Simulation summary

According to rVV10, a freestanding sheet of 14H polytype of lead diiodide (4L) has a VBM depth below vacuum of 6.23 eV.
At the r2SCAN+D3(BJ)-ATM level, a freestanding sheet of Ga₂TeS shows a VBM depth below vacuum of 5.75 eV.